Computed values

GGA-PBEsol run on CsYS2 (space group P63/mmc, no. 194) finished: Hill shear modulus = 26.92 GPa, E_VRH = 67.46 GPa, c11 = 80.35 GPa, c12 = 27.48 GPa, c13 = 25.98 GPa
PET-MAD-S 1.6 (machine-learned potential) run on RuIn2 (space group I4/mcm), on the lattice of RuSn2 (remark: doubtful) finished: Hill shear modulus = 70.79 GPa, E_VRH = 185.3 GPa, c11 = 207.8 GPa, c12 = 132.4 GPa, c13 = 120.0 GPa, c33 = 313.9 GPa
PET-OMAD-S (machine-learned potential) run on Zr4Ag (space group C2/m) finished: Hill shear modulus = 26.18 GPa, E_VRH = 71.83 GPa, Hill-averaged Poisson ratio = 0.372, polycrystalline P-wave velocity = 4.156 km/s, speed of sound (shear waves, polycrystal) = 1.877 km/s, θD^el = 227.9 K
PET-OMat-S (machine-learned potential) run on ScIn3C3 (space group P63/mmc, no. 194) finished: Hill shear modulus = 62.03 GPa, E_VRH = 155.8 GPa, c11 = 225.4 GPa, c12 = 98.90 GPa, c13 = 46.97 GPa, c33 = 155.0 GPa
GGA-PBEsol run on Rb4MoS4 (space group P-43m, no. 215) finished: Hill shear modulus = 8.35 GPa, E_VRH = 21.50 GPa, c11 = 31.84 GPa, c12 = 9.42 GPa, c44 = 6.84 GPa, highest spin magnetic moment among all atomic sites = 1.339 μ_B
MACE-MPA-0 (machine-learned potential) run on BaCa2Al (space group Cmcm), on the lattice of BaCa2Sn (remark: doubtful: it relaxed to a cell whose proportions differ from the given one's by over 8%) finished: Hill shear modulus = 7.74 GPa, E_VRH = 19.94 GPa, Hill-averaged Poisson ratio = 0.288, polycrystalline P-wave velocity = 3.200 km/s, speed of sound (shear waves, polycrystal) = 1.746 km/s, θD^el = 169.6 K
PET-OMAD-S+D3(BJ) (machine-learned potential) run on GaAlSe2 (space group P-6m2, no. 187) finished: Hill shear modulus = 22.92 GPa, E_VRH = 57.44 GPa, c11 = 95.09 GPa, c12 = 29.46 GPa, c13 = 14.65 GPa, c33 = 56.69 GPa
PET-OMat-S (machine-learned potential) run on PdAgZnGa (space group F-43m, no. 216) finished: Hill shear modulus = 24.54 GPa, E_VRH = 68.42 GPa, c11 = 118.2 GPa, c12 = 102.1 GPa, c44 = 49.48 GPa, Hill-averaged Poisson ratio = 0.394
MACE-MPA-0 (machine-learned potential) run on YSi3 (space group I4/mmm, no. 139) finished: Hill shear modulus = 48.47 GPa, E_VRH = 124.3 GPa, c11 = 152.3 GPa, c12 = 60.64 GPa, c13 = 63.83 GPa, c33 = 176.4 GPa
PET-OMAD-S (machine-learned potential) run on Sc8AsP3S4 (space group R-3m, no. 166) finished: Hill shear modulus = 61.46 GPa, E_VRH = 152.9 GPa, c11 = 177.0 GPa, c12 = 50.72 GPa, c13 = 71.45 GPa, c33 = 153.5 GPa
r²SCAN run on Ni2GeSe4 (space group Fd-3m, no. 227) (remark: doubtful) finished: Hill shear modulus = 10.44 GPa, E_VRH = 29.98 GPa, Hill-averaged Poisson ratio = 0.436
PET-OMat-S (machine-learned potential) run on Mo3CoPt2Ni2 (space group Pmmm, no. 47) finished: Hill shear modulus = 94.95 GPa, E_VRH = 250.9 GPa, Hill-averaged Poisson ratio = 0.321, polycrystalline P-wave velocity = 5.279 km/s, speed of sound (shear waves, polycrystal) = 2.708 km/s, θD^el = 377.4 K